With DD-RSH-CAM, we obtain for interstitial Au in baddeleyite-type HfO2 (remark: this charge state isn't settled) a nearest-neighbour Au–O distance, charge state -2 of 2.29 Å and a nearest-neighbour Au–O distance, charge state -3 of 2.29 Å. With r²SCAN, we obtain for interstitial Au in ferroelectric orthorhombic ZrO2 (remark: the guest may have taken a host atom's site; this charge state isn't settled) a nearest-neighbour Au–O distance, charge state -2 of 2.47 Å.